Computed values

Crystal & Method & Remark & Barrier height from the separately adsorbed reactants [eV] \\
\hline
the reaction CH3C(C)CH* + O* → CH3C(C)C* + OH* on Ru(0001) & r2SCAN+rVV10//rev-vdW-DF2 & the same calculation in rev-vdW-DF2 missed its lab check & 1.86 \\
CH3 + O → CH2 + OH reaction with all species adsorbed on Mo(111) & r2SCAN+rVV10//rev-vdW-DF2 & the same calculation in rev-vdW-DF2 missed its lab check & 1.12 \\